First-principles data

Crystal  Space group  Method  Density of states within about 0.2 eV of the Fermi energy [states/eV per atom]
cubic Sn7Ge  P-43m  LDA  0.074